Simulation summary

SrAgAuGe (Pmmn) | r²SCAN | mass density 8.31 g/cm^3 | energy above the convex hull of competing phases 25 meV/atom | energy of cohesion 3.53 eV atom⁻¹ | DOS(EF) 0.37 per eV per atom